Computed values

C-site O complexed with H in the vicinity of the interface between SiO₂ and basal-plane 4H-SiC, interface 1 (SiO₂ on the silicon face, (0001), of 4H-SiC), 4.2 Å into the 4H-SiC by r2SCAN meta-GGA (remark: one site in one model; shallow levels aren't counted) -> trap charge state in equilibrium with EF at Ev of 4H-SiC 1 e, thermodynamically stable charge state with the Fermi level at the 4H-SiC CBM -1 e